First-principles data

Task: estimate the HSE06 result for CsRb2As2Cl9 [P-3m1].
Answer: calculated least direct gap 3.10 eV

Task: estimate the r2SCAN result for Ca2Li3PN4 [P21].
Answer: calculated least direct gap 3.05 eV